First-principles data

Crystal  Case  Theory  Remark  Binding energy (positive if bound) relative to interstitial H 5.8 Å into the amorphous InGaZnO4 (Fermi level at the VBM of amorphous InGaZnO4) [eV]  Binding energy (positive if bound) relative to interstitial H 5.8 Å into the amorphous InGaZnO4 (Fermi level at mid-gap of amorphous InGaZnO4) [eV]  Binding energy (positive if bound) relative to interstitial H 5.8 Å into the amorphous InGaZnO4 (Fermi level at the CBM of amorphous InGaZnO4) [eV]
substitutional C on an O site with added H near the amorphous HfO2/amorphous InGaZnO4 interface  6.1 Å into the amorphous InGaZnO4 from interface 1  HSE  one site in one model; includes a wider rearrangement of the stack; an unsure charge correction; the passivant doesn't stay bonded at the defect; its depth differs with its charge; not checked against measurements  -0.39  -0.39  -0.39